Simulation summary

Compound	System	Functional	Remark	Result
gas-phase reaction CH3CH2OH + cyclo[OSiH2OSiH2] → CH3CH2OSiH2OSiH2OH	second reactant: a molecular model of a siloxane ring of two Si; surface modeled: silica	r²SCAN-D4//ωB97X-D3(BJ)	not checked against measurements	reaction enthalpy ΔHr (298 K) -131.4 kJ/mol
gas-phase reaction Ta((CH3)3CN)(N(CH3)2)3 → Ta((CH3)3CN)(N(CH3)2)2 + N(CH3)2	-	r²SCAN-D4//PBE0-D3(BJ)	not checked against measurements	heat of reaction, ΔH, at 298 K 357.2 kJ/mol
Ga(CH3)3 + SiCl4 → Ga(CH3)2Cl + SiCl3CH3 (gas-phase ligand exchange)	-	PBE0-D3(BJ)//ωB97X-D3(BJ)	not checked against measurements	reaction enthalpy ΔHr (298 K) -84.0 kJ/mol
gas-phase protolysis Pt(acac)2 + HCl → Pt(acac)Cl + Hacac	Hacac: acetylacetone (enol), acac: acetylacetonate	ωB97M-V//ωB97X-D3(BJ)	this method missed its lab check on transition metals' reaction enthalpies	reaction enthalpy ΔHr (298 K) 105.5 kJ/mol; ΔrG(100 °C, 1 bar) 71.7 kJ/mol; ΔrG(200 °C, 1 bar) 62.5 kJ/mol; ΔrG(300 °C, 1 bar) 53.3 kJ/mol; ΔrG(400 °C, 1 bar) 44.3 kJ/mol
protonolysis reaction TaF5(g) + N2H4(g) → Ta(NH2NH)F4(g) + HF(g)	-	PBE0-D3(BJ)//ωB97X-D3(BJ)	the same calculation in ωB97M-V missed its lab check on transition metals' reaction enthalpies	reaction enthalpy ΔHr (298 K) 23.2 kJ/mol
ScCl3 + Al(CH3)3 → Sc(CH3)Cl2 + Al(CH3)2Cl (gas-phase ligand exchange)	-	r²SCAN-D4//ωB97X-D3(BJ)	not checked against measurements	reaction enthalpy ΔHr (298 K) 46.4 kJ/mol
gas-phase reaction SiF3(NEt2) → SiHF3 + EtN=CHMe	-	r²SCAN-D4//PBE0-D3(BJ)	not checked against measurements	ΔrH(298 K) 148.4 kJ/mol
gas-phase addition of NH3 to MoO2Cl2 to form MoO(NH2)(OH)Cl2	-	r²SCAN-D4//ωB97X-D3(BJ)	not checked against measurements	reaction enthalpy ΔHr (298 K) 18.9 kJ/mol
gas-phase reaction WO2Cl2 + NH3 → WO2Cl(NH2) + HCl	-	PBE0-D3(BJ)	not checked against measurements	ΔrH(298 K) 30.6 kJ/mol; reaction entropy at 298 K and 1 bar -1 J/(mol K)
bimolecular gas-phase abstraction step CH3 + Al(CH3)2Cl → CH4 + Al(CH2)(CH3)Cl	-	r²SCAN-D4//ωB97X-D3(BJ)	-	reaction enthalpy ΔHr (298 K) -23.0 kJ/mol
the gas-phase reaction In(OMe) → InH + HCHO	-	ωB97M-V//PBE0-D3(BJ)	not checked against measurements	ΔrH(298 K) 180.8 kJ/mol; reaction Gibbs free energy at 298 K and 1 bar 145 kJ/mol; reaction Gibbs free energy at 500 K and 1 bar 119 kJ/mol; reaction Gibbs free energy at 700 K and 1 bar 92 kJ/mol
the gas-phase reaction HN(CH3)2 + cyclo[OSiH2OSiH2OSiH2OSiH2] → CH3N(CH3)SiH2OSiH2OSiH2OSiH2OH	second reactant: a molecular model of a siloxane ring of four Si; surface modeled: silica	PW6B95-D3(BJ)//ωB97X-D3(BJ)	not checked against measurements	reaction enthalpy ΔHr (298 K) 34.7 kJ/mol
formation of Rh(CO)2 and HCl from RhCl(CO)2 and a free H atom via gas-phase abstraction	-	r²SCAN-D4//ωB97X-D3(BJ)	the same calculation in ωB97M-V missed its lab check on transition metals' reaction enthalpies	reaction enthalpy ΔHr (298 K) -29.4 kJ/mol
gas-phase reaction SiH3(NMe2) + HF → SiH3F + HNMe2	-	ωB97M(2)//PBE0-D3(BJ)	not checked against measurements	ΔrH(298 K) -75.9 kJ/mol
gas-phase reaction Ti(NEt2)4 + NH3 → Ti(NH2)(NEt2)3 + HNEt2	-	ωB97M-V//PBE0-D3(BJ)	not checked against measurements	ΔrH(298 K) -1.0 kJ/mol; reaction Gibbs free energy at 298 K and 1 bar -16 kJ/mol; reaction Gibbs free energy at 500 K and 1 bar -28 kJ/mol; reaction Gibbs free energy at 700 K and 1 bar -40 kJ/mol
protonolysis reaction BCl3(g) + NH3(g) → BCl2NH2(g) + HCl(g)	-	PW6B95-D3(BJ)//ωB97X-D3(BJ)	-	reaction enthalpy ΔHr (298 K) -53.1 kJ/mol
gas-phase reaction WO2(OiPr)2 → WO2(OH)(OiPr) + propene	-	ωB97M-V//PBE0-D3(BJ)	not checked against measurements	ΔrH(298 K) 73.9 kJ/mol; reaction Gibbs free energy at 298 K and 1 bar 18 kJ/mol; reaction Gibbs free energy at 500 K and 1 bar -22 kJ/mol; reaction Gibbs free energy at 700 K and 1 bar -63 kJ/mol
gas-phase addition of H2O to OsO4 to form OsO3(OH)2	-	ωB97M-V//ωB97X-D3(BJ)	not checked against measurements	reaction enthalpy ΔHr (298 K) 76.4 kJ/mol; ΔrG(100 °C, 1 bar) 126.9 kJ/mol; ΔrG(200 °C, 1 bar) 140.7 kJ/mol; ΔrG(300 °C, 1 bar) 154.3 kJ/mol; ΔrG(400 °C, 1 bar) 167.8 kJ/mol
gas-phase reaction HfCpCl3 + cyclo[OSiH2OSiH2] → Hf(OSiH2OSiH2(cyclo[CHCHCHCHCH]))Cl3	second reactant: a molecular model of a siloxane ring of two Si; surface modeled: silica	r²SCAN-D4//ωB97X-D3(BJ)	not checked against measurements	reaction enthalpy ΔHr (298 K) -53.8 kJ/mol
gas-phase reaction Si(nPr)(NMe2)3 → SiH(NMe2)3 + propene	-	CCSD(T)//PBE0-D3(BJ)	not checked against measurements	ΔrH(298 K) 114.6 kJ/mol
gas-phase oxidative addition CoCp(CO) + H2 → CoH2Cp(CO)	-	PBE0-D3(BJ)//ωB97X-D3(BJ)	the same calculation in ωB97M-V missed its lab check on transition metals' reaction enthalpies	reaction enthalpy ΔHr (298 K) -16.3 kJ/mol
the gas-phase reaction MoOCl4 + SiH(OSiH3)3 → MoH(O)Cl3 + SiCl(OSiH3)3	second reactant: a molecular model of a hydride; surface modeled: silica	ωB97M-V//ωB97X-D3(BJ)	not checked against measurements	reaction enthalpy ΔHr (298 K) -65.3 kJ/mol; ΔrG(100 °C, 1 bar) -78.5 kJ/mol; ΔrG(200 °C, 1 bar) -81.5 kJ/mol; ΔrG(300 °C, 1 bar) -84.4 kJ/mol; ΔrG(400 °C, 1 bar) -87.2 kJ/mol
gas-phase oxidative addition Ir(C2H4)Cp + H2 → IrH2(C2H4)Cp	-	ωB97M-V//ωB97X-D3(BJ)	this method missed its lab check on transition metals' reaction enthalpies	reaction enthalpy ΔHr (298 K) -184.4 kJ/mol; ΔrG(100 °C, 1 bar) -137.2 kJ/mol; ΔrG(200 °C, 1 bar) -124.0 kJ/mol; ΔrG(300 °C, 1 bar) -110.6 kJ/mol; ΔrG(400 °C, 1 bar) -97.0 kJ/mol
gas-phase reaction SeHF → Se + HF	-	PBE0-D3(BJ)	not checked against measurements	ΔrH(298 K) 75.5 kJ/mol; reaction entropy at 298 K and 1 bar 98 J/(mol K)
bimolecular gas-phase abstraction step CH3 + Al(CH3)2Cl → CH3Cl + Al(CH3)2	-	r²SCAN-D4//ωB97X-D3(BJ)	-	reaction enthalpy ΔHr (298 K) 171.4 kJ/mol
the gas-phase ligand exchange RhCl(PF3)2 + Zn(C2H5)2 → Rh(C2H5)(PF3)2 + Zn(C2H5)Cl	-	PBE0-D3(BJ)//ωB97X-D3(BJ)	not checked against measurements	reaction enthalpy ΔHr (298 K) -97.8 kJ/mol
gas-phase reaction SiBrI3 → SiI3 + Br	-	ωB97M-V//PBE0-D3(BJ)	not checked against measurements	heat of reaction, ΔH, at 298 K 342.7 kJ/mol
the gas-phase reaction NH3 + Si(OCH3)(OSiH3)3 → Si(OH)(OSiH3)3 + CH3NH2	second reactant: a molecular model of a methoxy group; surface modeled: silica	PW6B95-D3(BJ)//ωB97X-D3(BJ)	not checked against measurements	reaction enthalpy ΔHr (298 K) -7.9 kJ/mol
the gas-phase reaction TaBr5 + H2S → TaBr4(SH) + HBr	-	r²SCAN-D4//PBE0-D3(BJ)	not checked against measurements	ΔrH(298 K) 23.1 kJ/mol
gas-phase reaction SiH3OC(CF3)(CHC(CF3)(O)) → SiH2OC(CF3)(CHC(CF3)(O)) + H	-	r²SCAN-D4//PBE0-D3(BJ)	-	heat of reaction, ΔH, at 298 K 152.0 kJ/mol
gas-phase reaction GaH2(OtBu) → GaH + tBuOH	-	ωB97M-V//PBE0-D3(BJ)	not checked against measurements	ΔrH(298 K) 119.5 kJ/mol; reaction Gibbs free energy at 298 K and 1 bar 76 kJ/mol; reaction Gibbs free energy at 500 K and 1 bar 47 kJ/mol; reaction Gibbs free energy at 700 K and 1 bar 17 kJ/mol
gas-phase reaction RhO2 → Rh + O2	-	r²SCAN+rVV10//PBE0-D3(BJ)	not checked against measurements; spin-orbit coupling is treated only roughly; a ground state's spin is unsure	heat of reaction, ΔH, at 298 K 380.8 kJ/mol